DFT results

a-InGaZnO₄ (cooled at 270 K/ps) with interstitial H was studied in hybrid DFT (HSE06) (remark: a learned potential made the glass; not checked against measurements; the RPA puts such levels lower in energy), where its std. dev. over samples of the (+1/-1) CTL (lowest-energy site per charge state, hydride sites only at charge -1) equals 0.13 eV.